{"compound": "SbPO₂F₆", "space_group": "#2", "method": "r2SCAN+rVV10", "density [g/cm³]": 3.65, "energy above competing phases [meV/atom]": -27, "cohesive energy [eV/atom]": 4.24}